Calculated properties

Compound & Method & Remark & Activation energy relative to the separately adsorbed reactants [eV] \\
\hline
CCHCHCHO + O → CCHCCHO + OH reaction with all species adsorbed on Mo(321) & r2SCAN+rVV10//rev-vdW-DF2 & the same calculation in rev-vdW-DF2 missed its lab check & 1.82 \\